NH2/NH-terminated amorphous Si3N4 (4.3 NH2/nm², 4.3 NH/nm²), reaction [C3H4F3S]* + MoCl5 → Cl* + [C3H4F3S]MoCl4 at a full inhibitor layer of CF3C2H4SH (bound by CF3C2H4SH + NH2* → C3H4SF3* + NH3; 3.4 per nm²), 1.16 nm² of surface per supercell / r2SCAN+rVV10 (remark: not checked against measurements; an unconfirmed saddle; its edge-sharing tetrahedra may be unusually reactive; one patch of a glass that a learned potential made; the slab has a lower form) / apparent activation energy relative to the separated reactants 0.68 eV / energy barrier with respect to the adsorbed state 1.35 eV
clean Cu(111), reaction HfCp(NMe2)3 → Hf(C5H5)(NMe2)2* + NMe2* (HfCp(NMe2)3 = (cyclopentadienyl)tris(dimethylamido)hafnium) at a full inhibitor layer of pyridine (bound by pyridine → C5H4N* + ½ H2; 4.7 per nm²), less one molecule per cell,, 1.48 nm² of surface per supercell / r2SCAN+rVV10 (remark: not checked against measurements; from a constrained structure, not a true saddle) / apparent activation energy relative to the separated reactants 2.21 eV / energy barrier with respect to the adsorbed state 3.13 eV / ΔETS, inhibited minus uninhibited surface, each at its best site 2.98 eV
clean Ru(0001), reaction HfCp(NMe2)3 → C11H22HfN3* + H* (by C-H scission; HfCp(NMe2)3 = (cyclopentadienyl)tris(dimethylamido)hafnium) at a full inhibitor layer of methanesulfonic acid (bound by MeSO3H → CH3SO3* + ½ H2; 5.7 per nm²), 1.57 nm² of surface per supercell / rev-vdW-DF2//r2SCAN+rVV10 (remark: not checked against measurements; a higher saddle may lie on the way; an inhibitor lifts off the surface, over an unknown barrier; includes a rearrangement of the surface; the inhibitors move aside, over an unknown barrier) / apparent activation energy relative to the separated reactants 0.55 eV / energy barrier with respect to the adsorbed state 1.19 eV / ΔETS, inhibited minus uninhibited surface, each at its best site 2.88 eV
amorphous Al2O3 with 7.2 OH/nm², reaction O-[C4H12NSi]* + MoCp2H2 → O-MoH(C5H5)2* + [C4H12NSi]H (MoCp2H2 = bis(cyclopentadienyl)dihydridomolybdenum) at a full inhibitor layer of bis(dimethylamino)dimethylsilane (bound by SiMe2(NMe2)2 + H* → SiC4H12N* + C2H7N; 1.8 per nm²), 1.11 nm² of surface per supercell / r2SCAN+rVV10 (remark: not checked against measurements; from a constrained structure, not a true saddle; one patch of a glass that a learned potential made; the slab has a lower form; the true top may be higher) / apparent activation energy relative to the separated reactants 2.32 eV / energy barrier with respect to the adsorbed state 2.91 eV